First-principles data

LDA (VWN) run on BP (#187), +1% biaxial strain in the (0001) plane (remark: doubtful: the k-points may have missed a band edge, or a crossing of bands) finished: direction-averaged hole mass mh (harmonic mean) = 0.361 m_e
DFT (PBEsol) run on LaIrP (I41md), -1.5% biaxial strain in the (110) plane finished: V/N = 19.8 Å³ per atom
DFT (LDA) run on CdZnV2O7 (C2), +2.25% biaxial strain in the (001) plane, other dimensions held finished: E_strain = 7.968 meV atom⁻¹, mean in-plane stress (negative in compression) = 4.877 GPa
PBE+D3(BJ) run on SnNbS₂Se₂ (#156) finished: density = 5.452 g/cm3, average distance from each atom to its closest neighbor = 2.571 angstrom, unit-cell parameter a = 3.574 angstrom, c-axis lattice parameter = 11.94 angstrom, Nb-site bond length averaged over the 6 nearest neighbours = 2.570 angstrom
DFT (PBE) run on ordered Cs₀.₅Rb₀.₅Cl (#123), -1% biaxial strain in the (001) plane finished: εzz (z normal to the (001) plane) = 0.329 %
DFT (LDA) run on InScZnO4 (R3m), +2% biaxial strain in the (0001) plane finished: mean in-plane stress (negative in compression) = 6.145 GPa
MACE-MPA-0 (machine-learned potential) run on Ag2TaNbO6 (R3) finished: C44 = 29.72 GPa, Hill-averaged Poisson ratio = 0.357, polycrystalline longitudinal elastic wave velocity vl = 4.788 km/s, speed of sound (shear waves, polycrystal) = 2.261 km/s, ΘD (elastic) = 324.8 K
vdW-DF-cx run on Cr₃Fe₃Sn₂ (#187), +1% uniaxial strain along [0001] finished: calculated band-gap energy = 0.00 eV
rev-vdW-DF2 run on SnGe3Se2Te2 (Pm), -1% biaxial strain in the (001) plane finished: calculated smallest valence-to-conduction band gap at the same k-point = 0.465 eV
GLLB-SC run on MgBrI (#156) finished: calculated smallest valence-to-conduction band gap at the same k-point = 5.684 eV
DFT (PBEsol) run on spinel CoNi₂S₄ (#227), -2.4% biaxial strain in the (001) plane finished: density = 5.282 g/cm3, average distance from each atom to its closest neighbor = 2.120 angstrom, minimum distance from Co to its nearest neighbors = 2.080 angstrom, maximum distance from Co to its first-shell neighbors = 2.080 angstrom, εzz (z normal to the (001) plane) = 1.924 %
DFT (PBE) run on TaWSe4, sheet, +2% uniaxial strain in its plane, at right angles to a shortest lattice vector finished: unit-cell parameter a = 3.390 angstrom, unit cell dimension b = 6.021 angstrom, average distance from each atom to its closest neighbor = 2.574 angstrom, geometric thickness (center to center of the outermost atoms) = 3.361 angstrom, minimum distance from Ta to its nearest neighbors = 2.590 angstrom, maximum distance from Ta to its first-shell neighbors = 2.627 angstrom
DFT (PBE) run on In₂PN (#156) finished: lowest ω_opt(Γ) (< 0 if imaginary) = 61.20 cm⁻¹
DFT (PBEsol) run on InGaZnO4 (Imma), started as Imma (form 1) finished: formation energy per atom = -1.71 eV/atom
MACE-MPA-0 (machine-learned potential) run on Co₇Rh (#38) finished: formation energy per atom = 0.02 eV/atom
DFT (PBEsol) run on Na5LiS6 (Amm2), +1.6% biaxial strain in the (010) plane finished: V/N = 21.5 Å³ per atom